DFT results

Formula  System  Theory  Remark  Enthalpy relative to the separated reactants at 298 K [kJ mol⁻¹]
reactant complex of the gas-phase addition Nb((CH3)3CN)(N(CH3)2)3 + SiH2Cl2 → Nb(SiH2ClNC(CH3)3)(N(CH3)2)3Cl  spin singlet  PBE0-D3(BJ)//ωB97X-D3(BJ)  not checked against measurements  -49.5
intermediate of the gas-phase protolysis Pt(CH3)3Cp + HI → Pt(CH3)2CpI + CH4  spin singlet, having only the reactant's Pt-C and the product's H-C among the reacting bonds  ωB97M-V//ωB97X-D3(BJ)  not checked against measurements  84.9